Computed values

TaH2(NH3)Cp2 adsorbed on N-terminated ε-TaN(10-11)
functional: RPBE//rev-vdW-DF2
remark: the same calculation in rev-vdW-DF2 missed its lab check
ΔE_form (ref. Ta(s), CH4(g), NH3(g), H2(g)): 10.80 eV

unsupported 5-cation-layer slab model of the (111) surface of cubic fluorite CeO2 (Fm-3m), surface oxygen replaced by fluorine (2 F per O), 1 O exchanged per side per 51 Å²
functional: r2SCAN+rVV10
remark: not checked against measurements
surface energy per unit area (mean of both faces, relative to the crystal and free HF and H2O at 0 K): 0.53 J/m²
energy relative to the bulk cubic (fluorite, Fm-3m) phase and free HF and H2O at 0 K: 167.1 meV per cation
reaction energy ΔE_r of the pristine film with HF, releasing H2O, per O replaced by 2 F (negative if favourable): -1.689 eV
magnitude of the vacuum-level offset between the two faces: 0.00 eV
change in ionization potential relative to the bare film (from the bulk VBM, averaged over both surfaces): 1.16 eV

rearranged form of bare monoclinic HfO2(001), after replacing 8.5 O per nm² by S, lateral cell area of 1.05 nm²
functional: RPBE//r2SCAN+rVV10
remark: a rebuilt layer, which a real surface needn't reach
ΔV_vac relative to the unmodified surface, referenced to the bulk-like potential in the slab interior: 0.91 eV

NiSi (space group Pnma), free-standing (010) slab, 0.67 nm thick,, slab of 4 atomic layers, ordered O adlayer (3.5 atoms/nm²) on the top surface, 300 K, transport along [001]
functional: RPBE on rescaled r2SCAN geometries
remark: not checked against measurements
ballistic conductance per unit width at E − E_F = -0.2 eV: 2.96 G₀/nm
ballistic conductance per unit width at E − E_F = -0.1 eV: 3.06 G₀/nm
ballistic conductance per unit width at E − E_F = +0.1 eV: 2.77 G₀/nm
ballistic conductance per unit width at E − E_F = +0.2 eV: 3.48 G₀/nm